Simulation summary

Crystal & Case & Theory & Remark & Initial-state chemical shift of the O 1s binding energy from its mean in the defect-free film [eV] & Initial-state ΔBE(O 1s) vs. the same atom without the defect [eV] \\
\hline
amorphous In-Ga-Zn oxide (In:Ga:Zn = 4:1:1) & O atom (bonded to 3 In and 1 Ga; to 2 In and 1 Ga without the defect; 3.08 Å from the defect) at an O vacancy holding one H (charge +1; as H on metal; the missing O was bonded to 2 In and 1 Ga; nearest metals In at 2.0 Å, In at 2.2 Å, Ga at 2.9 Å, In at 3.3 Å and In at 3.9 Å) & r2SCAN meta-GGA & not checked against measurements; a learned potential made the glass; includes a lasting rearrangement of the glass; without the cell's charged background, about 0.2 eV higher per unit of positive charge; with the core hole its sign may differ & 0.29 & 0.14 \\
amorphous In-Ga-Zn-O (In:Ga:Zn = 2:1:3) & O atom (bonded to 2 In and 1 Ga; 3.68 Å from the defect) at interstitial H (charge -1; as H on metal; nearest metals Zn at 1.6 Å, Zn at 1.9 Å, Zn at 2.8 Å, Zn at 3.0 Å and In at 3.1 Å) & r2SCAN meta-GGA & not checked against measurements; a learned potential made the glass; the structure isn't a minimum in HSE06; usually not the lowest form at this charge; without the cell's charged background, about 0.2 eV higher per unit of positive charge; with the core hole its sign may differ & 0.26 & 0.03 \\
am-InGaZnO$_{4}$ & O atom (of a hydroxyl; neighbours Ga at 1.87 Å (which has 4 O), In at 2.27 Å (5 O); H at 0.993 Å; 0.99 Å from the defect) at an O vacancy holding two H (charge +2; as one H on metal and a hydroxyl; the missing O was bonded to 3 In and 1 Ga; nearest metals In at 2.1 Å, In at 2.2 Å, Ga at 2.3 Å, In at 2.4 Å and Ga at 3.4 Å) & r2SCAN meta-GGA & not checked against measurements; a learned potential made the glass; without the cell's charged background, about 0.2 eV higher per unit of positive charge; with the core hole its sign may differ & 0.81 & 1.14 \\
amorphous In-Ga-Zn oxide (In:Ga:Zn = 2:1:2) & O atom (bonded to 1 In, 1 Ga and 1 Zn; 3.68 Å from the defect) at an O vacancy (charge +2; the missing O was bonded to 2 In, 1 Ga and 1 Zn; nearest metals Zn at 2.0 Å, Ga at 2.4 Å, In at 2.4 Å, In at 2.4 Å and Zn at 3.2 Å) & r2SCAN meta-GGA & not checked against measurements; a learned potential made the glass; includes a lasting rearrangement of the glass; without the cell's charged background, about 0.2 eV higher per unit of positive charge; with the core hole its sign may differ & -0.12 & -0.14 \\